- amorphous InGaZnO4 of low density (5.24 g/cm³), Ga atom (neighbours O at 1.84, 1.86 and 1.89 Å; H at 1.53 Å; nearest metal Zn at 2.85 Å; 1.53 Å from the defect) at an O vacancy holding one H (charge -1; as H on metal; the missing O was bonded to 2 In and 1 Ga; nearest metals In at 1.6 Å, In at 2.0 Å, In at 2.9 Å, In at 3.5 Å and Ga at 3.5 Å): HSE06 ΔSCF on r2SCAN geometries (remark: not checked against measurements; a learned potential made the glass; metals trap two of the electrons, and in HSE06 such forms are almost never as stable as charge +1; without the cell's charged background, about 0.2 eV higher per unit of positive charge) Ga 2p core-level binding energy shift relative to the Ga average in the defect-free film 0.29 eV